Formula & Space group & System & Theory & Remark & Result \\
\hline
TaMo₅Mn₂Ru₄ intermetallic & I4mm & - & r2SCAN & - & near-Fermi-level density of states (DOS, window half-width ≈ 0.4 eV) 1.069 states/eV per atom \\
MnFePtNi intermetallic & Imm2 & V_Pt⁰ defect, supercell size: 32 atoms, reference: pure elements & r2SCAN & doubtful: it includes the strain energy of another functional's geometry & formation enthalpy 1.73 eV \\
Zr₄CN₃ & P-3m1 & - & PET-OMat-S (machine-learned potential) & without LO-TO splitting & highest Γ-point phonon frequency 659 1/cm \\
Zr₃S₄Te₂ & P3m1 & V_Zr⁰ defect (site 3 of 3), supercell size: 36 atoms, reference: pure elements & TM & doubtful: it includes the strain energy of another functional's geometry & formation enthalpy 4.78 eV \\
MnFe₂PdNi₂ intermetallic & P4mm & (110) surface plane, film thickness 7.4 Å & r2SCAN & doubtful: it includes the strain energy of another functional's geometry & surface formation energy 1.91 J/m^2 \\
alpha-GaBr2 & Pnna & (001) surface, 15.0 Å film & PBEsol & - & surface formation energy 0.03 J/m^2 \\
rhodium zinc antimonide Rh₃Zn₂Sb & P-3m1 & (11-20) surface plane, film thickness 8.7 Å & PBEsol & - & surface formation energy 1.38 J/m^2 \\
ordered ZnS₀.₂Te₀.₈(100) slab & Imm2 & film thickness 6.3 Å & HSE06 & - & calculated electronic band gap 2.60 eV \\